DFT results

1. rhombohedral ordered AlP0.5As0.5 (R3m, #160), uniaxial strain ε = +1% along [0001]: PBEsol V/N 21.7 A^3/atom
2. hexagonal MoN (P63/mmc, #194), +1.6% isotropic strain within the (0001) plane: PBEsol density of states within about 0.2 eV of the Fermi energy 0.393 states/eV per atom, strain energy 11.01 meV/atom, direction-averaged in-plane stress σip (positive for tension) 10.96 GPa
3. tetragonal La2AuCoSb4 (P-4m2, #115): WC density of states within about 0.2 eV of the Fermi energy 0.593 states/eV per atom, spin polarization near the Fermi level -41.44 %, maximum local spin moment 1.490 μB
4. alpha-quartz-type CO2, pressurized to 5 GPa: HSE06@PBE calculated Eg 8.64 eV